## Ti₂CoPt₂CuAl₂ (P-4m2, No. 115)
r2SCAN results
N(E_F): 0.23 per eV per atom

## SrPdAu₂ (R-3m, No. 166)
r2SCAN results
N(E_F): 0.30 per eV per atom

## Pd₆Cu₂Sb (C2/m, No. 12)
r2SCAN results
N(E_F): 0.44 per eV per atom

## Ba4SrPa3O12 (Im-3m)
r2SCAN results
N(E_F): 0.66 per eV per atom

## Sr₁₀Ge₆F (I-42m, No. 121)
r2SCAN results
N(E_F): 0.49 per eV per atom

## LaMg₃Pt (P2₁/m, No. 11)
r2SCAN results
N(E_F): 0.46 per eV per atom

## Y₂CuZn₁₆ (R3m, No. 160)
r2SCAN results
N(E_F): 0.26 per eV per atom

## V₂Ni₈Pt (C2/m, No. 12)
r2SCAN results
N(E_F): 0.95 per eV per atom

## Sb₄Te₃ (R-3m, No. 166)
r2SCAN+rVV10 results
N(E_F): 0.030 per eV per atom

## ordered Hf₀.₅Zr₁.₅Sn (P-4m2, No. 115)
r2SCAN results
N(E_F): 0.66 per eV per atom

## HfCo4Sn6 (I-42m)
r2SCAN results
N(E_F): 0.47 per eV per atom

## Ta₄Rh₅ (I4/mmm, No. 139)
r2SCAN results
N(E_F): 0.79 per eV per atom